Simulation summary

[detailed balance with unit sticking on RPBE//rev-vdW-DF2] MeCpH adsorbed on Ir(211), MeCpH: 1-methylcyclopentadiene (remark: the same calculation in rev-vdW-DF2 missed its lab check on binding energies): log10 of the desorption rate constant in s⁻¹ at 200 °C = -1.0, log10 of the desorption rate constant in s⁻¹ at 300 °C = 2.4, log10 of the desorption rate constant in s⁻¹ at 400 °C = 4.8
[detailed balance with unit sticking on rev-vdW-DF2] TiF₄ adsorbate on Al₃Ti(110), Al-terminated (remark: this method missed its lab check on binding energies): log10 of the desorption rate constant in s⁻¹ at 200 °C = -6.6, log10 of the desorption rate constant in s⁻¹ at 300 °C = -2.4, log10 of the desorption rate constant in s⁻¹ at 400 °C = 0.5
[detailed balance with unit sticking on r²SCAN+rVV10//rev-vdW-DF2] Si₃H₈ adsorbate on the Co/Si-terminated CoSi(100) facet (remark: the same calculation in rev-vdW-DF2 missed its lab check on binding energies; an adsorbate has partly split; some starts fell apart, so it may be short-lived; the slab's lower magnetic state isn't used): log10 of the desorption rate constant in s⁻¹ at 200 °C = -23.2, log10 of the desorption rate constant in s⁻¹ at 300 °C = -15.8, log10 of the desorption rate constant in s⁻¹ at 400 °C = -10.7
[detailed balance with unit sticking on rev-vdW-DF2] AlF3 adsorbed on Ru(0001) (remark: this method missed its lab check on binding energies): log10 of the desorption rate constant in s⁻¹ at 200 °C = 0.6, log10 of the desorption rate constant in s⁻¹ at 300 °C = 3.3, log10 of the desorption rate constant in s⁻¹ at 400 °C = 5.1
[detailed balance with unit sticking on RPBE//rev-vdW-DF2] CH3C(CH2)NH2 adsorbed on Ni-terminated δ-Ni2Si(100) (axes b < a < c) (remark: the same calculation in rev-vdW-DF2 missed its lab check on binding energies): log10 of the desorption rate constant in s⁻¹ at 200 °C = 10.3, log10 of the desorption rate constant in s⁻¹ at 300 °C = 11.7, log10 of the desorption rate constant in s⁻¹ at 400 °C = 12.6
[detailed balance with unit sticking on RPBE//rev-vdW-DF2] adsorbed Al(Me-amd)I2 on CoAl(110) with Al/Co termination, Me-amd: N,N'-dimethylacetamidinate (remark: the same calculation in rev-vdW-DF2 missed its lab check on binding energies; an adsorbate has partly split): log10 of the desorption rate constant in s⁻¹ at 200 °C = 0.7, log10 of the desorption rate constant in s⁻¹ at 300 °C = 3.8, log10 of the desorption rate constant in s⁻¹ at 400 °C = 5.9
[detailed balance with unit sticking on r²SCAN+rVV10//rev-vdW-DF2] SiF3N(CH3)2 adsorbed on Ni/Si-terminated NiSi(111) (remark: the same calculation in rev-vdW-DF2 missed its lab check on binding energies): log10 of the desorption rate constant in s⁻¹ at 200 °C = 9.5, log10 of the desorption rate constant in s⁻¹ at 300 °C = 10.9, log10 of the desorption rate constant in s⁻¹ at 400 °C = 11.9
[detailed balance with unit sticking on RPBE//rev-vdW-DF2] AlH₂Cl/Cu(111) (remark: the same calculation in rev-vdW-DF2 missed its lab check on binding energies): log10 of the desorption rate constant in s⁻¹ at 200 °C = 6.6, log10 of the desorption rate constant in s⁻¹ at 300 °C = 8.3, log10 of the desorption rate constant in s⁻¹ at 400 °C = 9.5
[detailed balance with unit sticking on r²SCAN+rVV10//rev-vdW-DF2] SiI₃OH adsorbate on Mo₅Si₃(110), Si-terminated (remark: the same calculation in rev-vdW-DF2 missed its lab check on binding energies): log10 of the desorption rate constant in s⁻¹ at 200 °C = 7.7, log10 of the desorption rate constant in s⁻¹ at 300 °C = 9.5, log10 of the desorption rate constant in s⁻¹ at 400 °C = 10.7
[detailed balance with unit sticking on optB88-vdW//rev-vdW-DF2] Al(CH₂CHCH₂)(C₂H₅)₂ adsorbate on the Al/Ni-terminated NiAl(110) facet (remark: the same calculation in rev-vdW-DF2 missed its lab check on binding energies): log10 of the desorption rate constant in s⁻¹ at 200 °C = 3.2, log10 of the desorption rate constant in s⁻¹ at 300 °C = 5.8, log10 of the desorption rate constant in s⁻¹ at 400 °C = 7.7
[detailed balance with unit sticking on r²SCAN+rVV10//rev-vdW-DF2] Mo(C₆H₆)₂ on Si-terminated tetragonal MoSi₂(112) (remark: the same calculation in rev-vdW-DF2 missed its lab check on binding energies): log10 of the desorption rate constant in s⁻¹ at 200 °C = 5.9, log10 of the desorption rate constant in s⁻¹ at 300 °C = 7.7, log10 of the desorption rate constant in s⁻¹ at 400 °C = 9.0
[detailed balance with unit sticking on optB88-vdW//rev-vdW-DF2] adsorbed cyclic CH₂CH₂CH₂CH₂CH₂ on the Si-terminated RhSi(011) surface (MnP structure type, lattice parameters b < a < c) (remark: the same calculation in rev-vdW-DF2 missed its lab check on binding energies): log10 of the desorption rate constant in s⁻¹ at 200 °C = 10.0, log10 of the desorption rate constant in s⁻¹ at 300 °C = 11.0, log10 of the desorption rate constant in s⁻¹ at 400 °C = 11.7
[detailed balance with unit sticking on optB88-vdW//rev-vdW-DF2] Al(CH₃CH(CH₂)CH₃)Cl₂* on Al/Rh-terminated RhAl(110) (remark: the same calculation in rev-vdW-DF2 missed its lab check on binding energies): log10 of the desorption rate constant in s⁻¹ at 200 °C = -3.7, log10 of the desorption rate constant in s⁻¹ at 300 °C = 0.1, log10 of the desorption rate constant in s⁻¹ at 400 °C = 2.7
[detailed balance with unit sticking on rev-vdW-DF2] AlBr₂Cl adsorbate on Al₃Ta(110), Al-terminated (remark: this method missed its lab check on binding energies): log10 of the desorption rate constant in s⁻¹ at 200 °C = -7.6, log10 of the desorption rate constant in s⁻¹ at 300 °C = -3.3, log10 of the desorption rate constant in s⁻¹ at 400 °C = -0.4
[detailed balance with unit sticking on r²SCAN+rVV10//rev-vdW-DF2] CH₂CHCCH adsorbed on Si-terminated PtSi(011) (axes b < a < c) (remark: the same calculation in rev-vdW-DF2 missed its lab check on binding energies): log10 of the desorption rate constant in s⁻¹ at 200 °C = -16.0, log10 of the desorption rate constant in s⁻¹ at 300 °C = -9.9, log10 of the desorption rate constant in s⁻¹ at 400 °C = -5.7
[detailed balance with unit sticking on optB88-vdW//rev-vdW-DF2] Si(CH₃)₃(N(C(CH₃)(NCH₃))(CH₃))–Co(0001) adsorption system (remark: the same calculation in rev-vdW-DF2 missed its lab check on binding energies): log10 of the desorption rate constant in s⁻¹ at 200 °C = 6.2, log10 of the desorption rate constant in s⁻¹ at 300 °C = 8.8, log10 of the desorption rate constant in s⁻¹ at 400 °C = 10.6